Calculated properties

1. LiSc3I8 (R-3m): r2SCAN+rVV10 resistivity times mean free path along worst axis 846 ×10⁻¹⁶ Ω m², spin polarisation of current 100 %
2. Y4CS3 (Cmmm): r²SCAN resistivity times mean free path along worst axis 25.7 ×10⁻¹⁶ Ω m²